Calculated properties

With HSE06 (partly with r²SCAN force constants) + T-matrix, we obtain for a boron dopant on an aluminum site in zinc-blende aluminum phosphide (electrically neutral) (remark: not checked against measurements) a ν_res, lowest resonant scattering frequency of phonons, sharp or broad, from phase shifts of 6.6 THz.
Calculations on a surface O atom (bonded to H and 2 Al, and to Hf of the adsorbate; donating 2 H bonds to O; 0.1 Å above the adsorbate-free surface's top heavy atom) beside the adsorbed product of the step O-H* + HfI4 → O-HfI3* + HI on hydroxylated α-Al2O3(0001) termination with 15.3 μ-OH/nm² (θ = 0.73 nm⁻²) with PBEsol ΔSCF on r²SCAN+rVV10 geometries (remark: its lab check passed, but had no case like this; the product may have lower forms) yield an E_B(O 1s) (adsorbate-free surface E_vac = 0, calibrated to one experimental line) of 535.94 eV and a ΔE_B(O 1s) relative to the substrate line of 1.60 eV.
Calculations on the reaction Pt(CH3)2(CO)2* → Pt(CH3)2(CO)* + CO* on Si-terminated PtSi(011) (axes b < a < c) precovered with 5.7 Cl per nm² (A = 1.58 nm²) with optB88-vdW//rev-vdW-DF2 (remark: the same calculation in rev-vdW-DF2 missed its lab check on clean surfaces' barriers) yield a saddle-point energy with respect to the gaseous reactant of 0.65 eV.
Calculations on a defect pair of a hafnium dopant on a germanium site and a nitrogen dopant on an oxygen site in alpha-quartz germanium dioxide (P3121) (net charge +1, spin quantum number 1, approx. C1 local symmetry) with PBEsol on HSE06 geometries yield a total germanium spin population of 0.01 electrons, a total hafnium spin population of -0.02 electrons, a total nitrogen spin population of 1.78 electrons and a total oxygen spin population of 0.23 electrons.
Calculations on the gas-phase dissociative electron attachment e⁻ + LaH(iPr)2 → LaH(iPr)⁻ (rearranged) + iPr with r²SCAN-D4//ωB97X-D3(BJ) (remark: not checked against measurements) yield a 0 K thermochemical threshold energy of 1.71 eV.
With binary-encounter-Bethe (BEB) theory on G0W0 levels//ωB97X-D3(BJ), we obtain for gaseous BMe(NH2)2 (name: diamino(methyl)borane) (remark: not checked against measurements) a total electron impact ionisation cross-section at 10 eV of 0.0739 Å², a total electron impact ionisation cross-section at 12 eV of 0.424 Å², a total electron impact ionisation cross-section at 15 eV of 1.50 Å², a total electron impact ionisation cross-section at 20 eV of 3.82 Å², a total electron impact ionisation cross-section at 30 eV of 7.28 Å² and a total electron impact ionisation cross-section at 50 eV of 10.2 Å².
Calculations on Ge_In at the P core of the 90° Shockley partial dislocation in InP (indium phosphide) (F-43m) (Burgers vector 1/6⟨112⟩, line along ⟨110⟩, glide plane (111), core structure: glide set, with the double-period reconstruction, one defect per 16.7 Å of line) with r2SCAN (remark: this method missed its lab check in Si; includes the potential of a charged line, which depends on the cell) yield an E_b to the dislocation (q = +1, E_b > 0 attractive) of 0.18 eV.
With r²SCAN+rVV10, we obtain for a single Pb atom adsorbed on clean TaC(100) (remark: this method missed its lab check on barriers) a hopping barrier along the easiest diffusion direction of 0.475 eV.
With PBEsol on HSE06 geometries, we obtain for a defect pair of a scandium dopant on an aluminum site and a silicon dopant on an aluminum site in wurtzite aluminum nitride (charge 0, spin 1/2, about C1 symmetry, nucleus: Al with 4 N at 1.87 to 1.90 Å, 5.32 Å from the atom with the most spin) (remark: the sign means little, as η is near 1) a quadrupole coupling constant C_Q(²⁷Al) of 1.87 MHz.
With r²SCAN+rVV10, we obtain for the reaction Ge-Se + NH3 → Ge-NH2 + H-Se of one molecule with one Ge-Se bond in a-GeSe (arithmetic mean across 3 typical bonds) (remark: barely checked against measurements; a learned potential made the glass; probably about 0.2 eV too low, to judge by coupled cluster on molecules; many such bonds gave no path; at some sites the attacked bond doesn't fully break; a higher saddle may lie on the way; at some sites a higher saddle may lie on the way; at some sites it includes the molecule's move from another atom, where it may react more easily) an activation barrier ΔE‡ referenced to the molecule's most stable precursor state at the bond of 1.57 eV.
Calculations on an O atom (bonded to 1 In, 1 Ga and 1 Zn at 1.88 to 2.12 Å) in a-InGaZnO (In:Ga:Zn = 4:1:1) (pristine structure from quench run 7) with HSE06 on r²SCAN geometries (remark: such values missed their lab check; a learned potential made the glass) yield a C_Q(¹⁷O) of 3.49 MHz.
With r2SCAN, we obtain for interstitial C at the coincidence interface of NiAl(110) with N-terminated wurtzite AlN(000-1) (most stable interstitial site that displaces no host atom, one solute atom per 0.93 nm², matched at 8:11 surface cells, rotated by 12.4°, AlN strained by 3.7% and -2.7%) (remark: not checked against measurements; an idealized interface, with no sites tried inside the AlN) a segregation energy relative to an interstitial site in bulk NiAl (negative = favourable) of -1.88 eV.
Calculations on a Ti atom (in Cl3Ti; bonded to 3 Cl, and to 2 O of the surface) of the adsorbed product of the step O-H* + TiCl4 → O-TiCl3* + HCl on hydroxyl-terminated bixbyite Y2O3(111) with 3.1 bridging OH groups per square nanometer (θ = 0.52 nm⁻²) with r²SCAN ΔSCF on r²SCAN+rVV10 geometries (remark: not checked against measurements; the product may have lower forms; less sure for a transition metal in a compound) yield a Ti 2p3/2 CLS in the initial-state approximation, relative to Ti bonded to 4 Cl in an isolated TiCl4 molecule of -3.23 eV.
Calculations on an O vacancy with added NH near the interface of SiO2 on Si0.75Ge0.25(001) strained to Si (0.3 Å from interface 1 on the Si0.75Ge0.25 side) with r2SCAN (remark: one site in one model; shallow levels aren't counted) yield a sole stable charge state within the Si0.75Ge0.25 band gap of 0.00 e.
Calculations on In_Ga substitutional defect at a 90° Shockley partial with Ga core in GaP (gallium phosphide) (F-43m) (Burgers vector 1/6⟨112⟩, line along ⟨110⟩, glide plane (111), core structure: glide set, with the double-period reconstruction, one defect per 15.4 Å of line) with dielectric-dependent r²SCAN hybrid on r²SCAN geometries (remark: the same calculation in r2SCAN missed its lab check in Si) yield an E_b to the dislocation (q = 0, E_b > 0 attractive) of 0.32 eV.
Calculations on an O vacancy close to the SiO2/Al0.25Ga0.75N interface for the two polar orientations of Al0.25Ga0.75N (1.0 Å into the amorphous SiO2 from interface 1, the metal face, (0001), of Al0.25Ga0.75N against SiO2, at a site bonded to 1 Al + 1 Si, Fermi level at the VBM of Al0.25Ga0.75N, against O2 molecules) with r2SCAN (remark: one site in one model; includes a wider rearrangement of the stack; not checked against measurements) yield an E_form(q = +2) of 2.52 eV.